Computed values

Formula; Space group; Case; Theory; net spin magnetization integrated over the cell [μB]; Maximum atom-resolved spin moment [μB]; Maximum on-site orbital magnetic moment (absolute value) [μB]
F6MgZr; Fm-3m; vanadium dopant on a Zr site, 1 in 4; PBEsol+SOC; 0.999; 0.957; 0.477